With HSE06, we obtain for a Fe interstitial defect in periclase (magnesium monoxide) (in the lowest-energy configuration along its migration path) (remark: a rival form or path lies close; not checked against measurements) a relaxation volume ΔV$_{rel}$ of the +2 charge state, Fermi energy at the valence band edge of 25.3 Å3 and a relaxation volume (charge state +2, electron reservoir at the CBM) of 45.9 Å3.
With DD-PBE0 on HSE06 geometries, we obtain for Mg on C's site next to a vacancy of C in C (space group Fd-3m) (charge +1, spin 3/2, about C2h symmetry, nucleus: C with 4 C at 1.53 to 1.56 Å, 4.46 Å from the atom with the most spin, mean of 4 alike) (remark: a state with opposed spins is lower; the ground state is unsure) a ¹³C Fermi contact term a of 4.89 MHz, a dipolar ¹³C hyperfine coupling constant T (A∥ = a$_{iso}$ + 2T) of 0.81 MHz and a site spin magnetisation (Voronoi-cell integration) of 0.018 electrons.
Calculations on Cd on Hf's site in HfZrO4 (space group P21) (an ordered alloy) with r2SCAN (remark: this charge state isn't settled) yield a Bader charge of the Cd atom in charge state +1 of 1.40 e.
Calculations on the aqueous cleavage of the Ge-Si bond of GeH2F-SiH3 (a cluster model of SiGe) by HF2⁻ (3 further explicit waters, etchant at 1 mol/L, associative path) with ωB97M-V/C-PCM//B3LYP-D4 (remark: this method missed its lab check; the change with temperature is unreliable; rough, as its top isn't a saddle; ωB97M-V's barriers for Ge and SiGe are far above those from measured etch rates) yield a decadic logarithm of the Eyring–Polanyi rate per bond in s⁻¹ at 80 °C with etchant at 1 mol dm⁻³ of -11.6.